compound; symmetry; case; theory; remark; result
beta-Ga2O3; -; zirconium–beryllium defect pair (ZrGa–BeGa), minimum-energy configuration at every charge state; DFT (r2SCAN); "its two charges lie on unlike sites or axes; one charge would lose its carrier to a band; not checked against measurements"; "transition level above valence band (+1/0) -0.14 eV; pressure coefficient of the transition level's height above the valence band (+1/0) -13 meV/GPa; pressure coefficient of the transition level's depth below the conduction band (+1/0) 58 meV/GPa"
sinoite (Si2N2O); -; phosphorus–aluminum defect pair (PSi–AlSi), minimum-energy configuration at every charge state; hybrid DFT (HSE06); "the pair may not be bound; not checked against measurements"; "transition level above valence band (0/-2) 5.36 eV; pressure coefficient of the transition level's height above the valence band (0/-2) 45 meV/GPa; pressure coefficient of the transition level's depth below the conduction band (0/-2) 13 meV/GPa"
zinc-blende GaP; F-43m; Si on Ga's site next to a vacancy of Ga, in its lowest form at each charge; hybrid DFT (HSE06); "the spin is unsure; not checked against measurements"; "transition level above valence band (0/-1) 0.59 eV; pressure coefficient of the transition level's height above the valence band (0/-1) -16 meV/GPa; pressure coefficient of the transition level's depth below the conduction band (0/-1) -4 meV/GPa"
tetragonal BaTiO3; P4mm, No. 99; silver interstitial (Ag_i); G0W0 from r²SCAN + r²SCAN relaxation energies; "the perfect host is probably unstable at 0 K; a lower state may be missing; less sure for a partly filled d or f shell; the host's gap is unsure; not converged with the cell's size; not checked against measurements"; "transition level above valence band (+3/+2) 1.14 eV; transition level above valence band (+2/+1) 1.68 eV"
alpha-As2Se3; -; tungsten-on-arsenic substitution (WAs), 4e Wyckoff site, 3 Se neighbours, mean distance 2.43 Å; r²SCAN+rVV10 with HSE06 band edges; "a lower state may be missing; spin-orbit coupling matters here, and is left out; less sure for a partly filled d or f shell"; "transition level above valence band (+2/0) 0.63 eV; transition level below conduction band (+2/0) 1.37 eV; transition level above valence band (0/-1) 1.38 eV; transition level below conduction band (0/-1) 0.62 eV"
HfZrO4; Pc, No. 7; hydrogen–aluminum defect pair (H_i–Al_Zr), spin state with total moment 1 μB for defect charge +1 and 0 μB for defect charge 0; DFT (r2SCAN); "the same atoms are lower as another defect; one charge would lose its carrier to a band; the host itself traps this carrier about as well; this method missed its lab check"; "transition level above valence band (+1/0) -0.14 eV; transition level below conduction band (+1/0) 4.61 eV"
cubic In2O3; -; vacancy–zinc defect pair (VIn–ZnIn), first In site 6-coordinate by O, mean 2.18 Å, second In site 6-coordinate by O, mean 2.19 Å, spin-only moments 3 μB (charge +1) and 2 μB (charge 0); HISS; "the same atoms are lower as another defect; the spin is unsure; this method missed its lab check"; "transition level above valence band (+1/0) 1.29 eV; transition level below conduction band (+1/0) 2.25 eV"
antimonselite (Sb2Se3); -; tantalum-on-antimony substitution (TaSb), Wyckoff position 4c, coordinated by 5 Se at an average distance of 2.84 Å; r²SCAN+rVV10 with HSE06 band edges; "spin-orbit coupling matters here, and is left out; less sure for a partly filled d or f shell"; "transition level above valence band (+2/+1) 1.10 eV; transition level below conduction band (+2/+1) 0.31 eV"
hafnon (HfSiO4); -; nickel-on-hafnium substitution (NiHf), spin state with total moment 3 μB for defect charge -1 and 2 μB for defect charge -2; DD-r²SCAN; -; "transition level above valence band (-1/-2) 2.07 eV; transition level below conduction band (-1/-2) 6.51 eV"
theta-Al2O3; -; hafnium-on-aluminum substitution (HfAl), Al sublattice position coordinated by 6 O atoms, mean separation 1.93 Å, total spin magnetization 1 μB (charge state 0), 0 μB (charge state -1); HISS; this method missed its lab check; "transition level above valence band (0/-1) 6.68 eV; transition level below conduction band (0/-1) 1.15 eV"
c-BAs; -; niobium-on-boron substitution (NbB); DD-RSH-CAM; "less sure for a partly filled d or f shell; a charge may not be stable"; "transition level above valence band (-1/-2) 1.73 eV; transition level below conduction band (-1/-2) 0.06 eV"
substitutional C on one Se site with an adjacent Se vacancy on the opposite side of free-standing monolayer 2H-MoSe2; -; -; rev-vdW-DF2; such values missed their lab check; "transition level above valence band (-1/-2) 2.21 eV; transition level below conduction band (-1/-2) -0.71 eV; transition level relative to the vacuum level (-1/-2) -3.33 eV"
m-HfO2; -; vacancy–tungsten defect pair (VO–WHf), O sublattice position coordinated by 3 Hf atoms, mean separation 2.08 Å, total spin magnetization 1 μB (charge state +3), 2 μB (charge state +2); DD-r²SCAN; "the spin is unsure; the pair isn't bound at some charges"; "transition level above valence band (+3/+2) 3.22 eV; transition level below conduction band (+3/+2) 3.36 eV"
quartz (SiO2); P3_221, No. 154; phosphorus–carbon defect pair (PSi–CO), total spin moment of 1 μB in the +2 charge state and 2 μB in the +1 charge state, with a metastable structure in the +1 charge state; hybrid DFT (HSE06); "one charge is never the lowest (negative U); it has rearranged away from the named sites; the pair isn't bound at some charges"; "transition level above valence band (+2/+1) 3.44 eV; transition level below conduction band (+2/+1) 4.38 eV"
α-GaN; -; hydrogen–silicon defect pair (H_i–Si_Ga), spin state with total moment 1 μB for defect charge +1 and 0 μB for defect charge 0; DD-r²SCAN; "one charge is never the lowest (negative U); the pair isn't bound at some charges"; "transition level above valence band (+1/0) 1.55 eV; transition level below conduction band (+1/0) 2.14 eV"
4H-SiC; -; silicon–magnesium defect pair (SiC–MgSi), h site of Si, k site of C, net magnetization 1 μB in the +1 charge state and 0 μB in the 0 charge state, 0 charge state in a metastable structure; DD-r²SCAN; "it has rearranged away from the named sites; one charge is never the lowest (negative U)"; "transition level above valence band (+1/0) 0.97 eV; transition level below conduction band (+1/0) 2.53 eV"
2H-AlN; -; hydrogen–titanium defect pair (H_i–Ti_Al), total spin moment of 0 μB in the +2 charge state and 1 μB in the +1 charge state, with a metastable structure in the +2 charge state; DD-r²SCAN; "one charge is never the lowest (negative U); the pair isn't bound at some charges"; "transition level above valence band (+2/+1) 2.87 eV; transition level below conduction band (+2/+1) 3.77 eV"
an extra Zr atom in hydrogenated amorphous silicon nitride (SiN:H) with 20% H; -; mean over cells' lowest sites; DFT (r2SCAN); "not checked against measurements; the glass is a bond-switching model"; transition level above valence band (+4/+2) 0.16 eV
cubic Y2O3; -; hafnium–fluorine defect pair (HfY–FO), minimum-energy configuration at every charge state; hybrid DFT (HSE06); "the pair may not be bound; its two charges lie on unlike sites or axes; not checked against measurements"; "transition level above valence band (+2/0) 4.66 eV; pressure coefficient of the transition level's height above the valence band (+2/0) 8 meV/GPa; pressure coefficient of the transition level's depth below the conduction band (+2/0) 21 meV/GPa"
diamond cubic Si; Fd-3m, No. 227; selenium–indium defect pair (SeSi–InSi), spin state with total moment 0 μB for defect charge +1 and 1 μB for defect charge 0; DFT (r2SCAN); this method missed its lab check; "transition level above valence band (+1/0) 0.61 eV; transition level below conduction band (+1/0) 0.16 eV"
Si2CN4; Aea2, No. 41; palladium-on-silicon substitution (PdSi); r²SCAN with HSE06 band edges; "less sure for a partly filled d or f shell; the host's gap may be too narrow"; "transition level above valence band (+1/0) 0.74 eV; transition level below conduction band (+1/0) 5.04 eV; transition level above valence band (0/-1) 1.85 eV; transition level below conduction band (0/-1) 3.92 eV; transition level above valence band (-1/-2) 3.27 eV; transition level below conduction band (-1/-2) 2.50 eV"
InGaZnO4; P2/m, No. 10; fluorine–tin defect pair (F_i–Sn_Ga), no cation disorder, net spin moment per supercell 1 μB in charge state +1 and 0 μB in charge state 0; HISS; this method missed its lab check; "transition level above valence band (+1/0) 1.12 eV; transition level below conduction band (+1/0) 2.93 eV"
wurtzite ZnO; P6_3mc, No. 186; phosphorus-on-oxygen substitution (PO), spin state with total moment 1 μB for defect charge +6 and 0 μB for defect charge +5; hybrid DFT (HSE06); "it has rearranged away from the named sites; the same atoms are lower as another defect; an unsure charge correction"; "transition level above valence band (+6/+5) 0.06 eV; transition level below conduction band (+6/+5) 2.48 eV"
YAG (Y3Al5O12); Ia-3d, No. 230; nickel interstitial (Ni_i); G0W0 from r²SCAN + r²SCAN relaxation energies; "a lower state may be missing; less sure for a partly filled d or f shell; an unsure finite-size correction; the carriers may be the host's own; a charge may not be stable; the host's gap may be too narrow; not converged with the cell's size; not checked against measurements"; transition level above valence band (+4/+3) 0.69 eV
MgZn3Se4; P-43m, No. 215; phosphorus interstitial (P_i), atomically ordered alloy; r²SCAN with HSE06 band edges; "a lower state may be missing; the host's gap may be too narrow"; "transition level above valence band (+1/0) 1.46 eV; transition level below conduction band (+1/0) 1.18 eV; transition level above valence band (0/-1) 1.70 eV; transition level below conduction band (0/-1) 0.93 eV"
zincblende GaAs; -; vacancy–silicon defect pair (VAs–SiGa), minimum-energy configuration at every charge state; DFT (r2SCAN); the pair may not be bound; "transition level above valence band (+2/0) 0.31 eV; pressure coefficient of the transition level's height above the valence band (+2/0) -65 meV/GPa; pressure coefficient of the transition level's depth below the conduction band (+2/0) 176 meV/GPa"
an extra W atom in borosilicate glass with four B to 15 Si; -; mean over cells' lowest sites; DD-PBE0 on r²SCAN geometries; "not checked against measurements; the glass is a bond-switching model"; "transition level above valence band (+3/+2) 2.89 eV; transition level above valence band (+2/0) 5.38 eV"
isolated Au adatom on a freestanding 2H-phase WSe2 monolayer biaxially stretched by 2%; -; -; r²SCAN+rVV10 + SOC; such values missed their lab check; "transition level above valence band (+1/0) -0.15 eV; transition level below conduction band (+1/0) 1.32 eV; transition level relative to the vacuum level (+1/0) -5.32 eV; transition level above valence band (0/-1) 1.16 eV; transition level below conduction band (0/-1) 0.00 eV; transition level relative to the vacuum level (0/-1) -4.01 eV"
added Zn atom in a-MgSiO3; -; mean of per-cell minimum-energy sites; r²SCAN+rVV10 on r²SCAN geometries; "not checked against measurements; a learned potential made the glass"; transition level above valence band (+2/0) 2.94 eV
Pb2ZrTiO6; R3m, No. 160; vanadium-on-titanium substitution; G0W0 from r²SCAN + r²SCAN relaxation energies; "less sure for a partly filled d or f shell; the host's gap is unsure; not converged with the cell's size; not checked against measurements"; transition level above valence band (+1/0) 2.07 eV
ferroelectric LiTaO3; R3c; Au on Ta's site; DD-RSH-CAM; "spin-orbit coupling matters here, and is left out; less sure for a partly filled d or f shell; a charge may not be stable; the carriers may be the host's own"; "transition level above valence band (+4/+3) 1.50 eV; transition level below conduction band (+4/+3) 5.04 eV; transition level above valence band (+3/+2) 1.70 eV; transition level below conduction band (+3/+2) 4.84 eV; transition level above valence band (+2/+1) 1.89 eV; transition level below conduction band (+2/+1) 4.65 eV"
In on S's site in free-standing monolayer 1T-HfS2; -; -; rev-vdW-DF2; "a shallow level, mostly set by the cell's size; depends on the cell's size; such values missed their lab check"; "transition level above valence band (+1/0) 1.02 eV; transition level below conduction band (+1/0) 0.20 eV; transition level relative to the vacuum level (+1/0) -5.50 eV"